Calculated properties

When Li2GeSe2S (No. 9) is calculated with r2SCAN (remark: doubtful: it includes the strain energy of another functional's geometry), the energy of mixing from Li2GeS3 and Li2GeSe3 in the Cc structure is 19.92 meV/atom.